Q: What does RPA@r²SCAN give for ScB$_3$N$_4$ (P$\bar{4}$3m) (P-42m order) (remark: doubtful: a label or description may not fit the structure that was computed)?
A: The energy relative to the P-43m order is -0.084 meV/atom.

Q: What does DFT-LDA give for HgZn$_3$S$_4$ (Amm2) (Ima2 order) (remark: doubtful: it includes the strain energy of another functional's geometry)?
A: The energy relative to the P-43m order is 9.558 meV/atom.

Task: estimate the BEEF-vdW result for Hg$_3$ZnS$_4$ (Amm2) (Ima2 order) (remark: doubtful: it includes the strain energy of another functional's geometry).
Answer: energy relative to the P-43m order 11.66 meV/atom

Task: estimate the MS0 result for NaAg$_3$HfS$_4$ (Ima2) (remark: doubtful: it includes the strain energy of another functional's geometry).
Answer: energy relative to the P-43m order 84.58 meV/atom